Calculated properties

| crystal | space group | functional | modulus of rigidity [GPa] | Young's modulus E [GPa] | Poisson ratio | crystal density [g/cc] | bulk modulus under hydrostatic loading [GPa] | universal anisotropic index | lab value |
|---|---|---|---|---|---|---|---|---|---|
| P$_{4}$ScY$_{3}$ | P2/c | DFT (r2SCAN) | 64.5 | 157 | 0.22 | 4.12 | 92.0 | 0.34 | - |
| F$_{11}$Pd$_{2}$Sr | I4/mcm | DFT (r2SCAN) | 22.0 | 57.4 | 0.31 | 3.99 | 47.9 | 0.24 | - |
| C$_{11}$H$_{10}$N$_{2}$O | Cc | r²SCAN+rVV10 | 6.8 | 17.4 | 0.29 | 1.49 | 12.9 | 2.4 | - |
| Cu$_{2}$S$_{3}$Si | Imm2 | DFT (r2SCAN) | 38.3 | 101 | 0.31 | 3.99 | 88.8 | 0.80 | Cu2S3Si (tetragonal): density = 3.63 g/cm³ (300 K, low-temperature allotrope) |
| AsBiCd$_{2}$O$_{6}$ | Cmc2$_{1}$ | DFT (r2SCAN) | 26.5 | 70.5 | 0.33 | 7.09 | 58.9 | 2.3 | - |
| Ge$_{2}$IrLa$_{2}$Rh | Pmc2$_{1}$ | DFT (r2SCAN) | 34.4 | 93.2 | 0.35 | 9.57 | 106 | 0.44 | - |
| IrScZr$_{2}$ | Immm | DFT (r2SCAN) | 57.2 | 145 | 0.27 | 8.56 | 104 | 0.51 | - |
| Au$_{2}$CaSi | Cmcm | DFT (r2SCAN) | 24.7 | 67.7 | 0.37 | 9.20 | 85.2 | 0.50 | - |
| Mg5Ag4Sn | P4/mmm | DFT (r2SCAN) | 19.6 | 53.3 | 0.36 | 5.83 | 63.5 | 2.4 | - |
| CdCs$_{2}$P$_{2}$Rb$_{2}$ | R$\bar{3}$m | r²SCAN+rVV10 | 6.3 | 16.6 | 0.33 | 3.45 | 15.8 | 1.3 | - |
| AsBaRh$_{2}$Sn | I4mm | DFT (r2SCAN) | 35.7 | 91.0 | 0.28 | 7.61 | 64.1 | 0.81 | - |
| lithium niobate | Pnma | DFT (r2SCAN) | 103 | 239 | 0.16 | 4.66 | 115 | 0.54 | LiNbO3 (R3c): Young's modulus = 170 GPa, Poisson's ratio = 0.25, density = 4.7 g/cm³ (single crystal, Li-deficient), bulk modulus = 112 GPa; LiNbO3 (trigonal, R3c): shear modulus = 66.86 GPa (single crystal, 298 K, Hill average of single-crystal constants, adiabatic, ultrasonic pulse) |